compound & case & method & remark & reaction energy (from the separated reactants to the adsorbed products) [eV] & reaction energy (from the separated reactants to the separated products) [eV] & desorption energy of the gaseous product [eV] \\
\hline
amorphous HfO2 with 6.7 OH per nm² & reaction C11H19O2* + H2O → Hthd + OH* at a full inhibitor layer of 2,2,6,6-tetramethyl-3,5-heptanedione (enol) (bound by Hthd + OH* → C11H19O2* + H2O; 1.7 per nm²), 1.19 nm² cell & r2SCAN+rVV10 & this method missed its lab check on layers' densities and losses; one patch of a glass that a learned potential made & 0.65 & 1.14 & 0.50 \\